Calculated properties

PtBe8Ge7As16 [I-4] was studied in r2SCAN, where its crystallographic density Dx equals 5.19 g/cm³, its formation energy with respect to competing phases equals 66 meV per atom, its energy of cohesion equals 3.61 eV atom⁻¹ and its DOS at EF equals 0.08 per eV per atom.
Ta2TiSe4 [C2/m] was studied in r2SCAN (remark: the magnetic order is undecided), where its largest local moment equals 1.04 Bohr magnetons, its magnetization equals 0.11 T, its magnitude of the spin polarization at the Fermi level equals 36 % and its E(lowest non-FM order) − E(FM) equals 5 meV per magnetic atom.
Within r2SCAN, the (011) facet of Na2ZnPO5H [P21/c] is found to have an E_surf of 0.6 J/m^2.
Within r2SCAN+rVV10, the neutral Zn vacancy (VZn) in ZnLaCsTe3 [Cmcm] is found to have a change in net spin moment caused by a single vacancy of 0.00 Bohr magnetons.
P on Se's site in CdBe2Se3 [Fdd2] was studied in r2SCAN, against HSE06's band edges, where its acceptor level position above Ev equals 0.91 eV and its distance of the deepest charge transition level from the closer band edge equals 0.91 eV.
Within HSE06, as a correction to r2SCAN+rVV10, the (0001) surface of CaI2 [P-3m1] is found to have an ionisation potential at the HSE06 level of 6.92 eV and a HSE06 electron affinity of the most stable surface of 2.56 eV.
Within r2SCAN, GaNdSb2 [I-42d] is found to have an atomic volume of 27 A^3/atom.
Within HSE06, Mg6GeO8 [Fm-3m] is found to have a calculated direct band gap of 6.18 eV.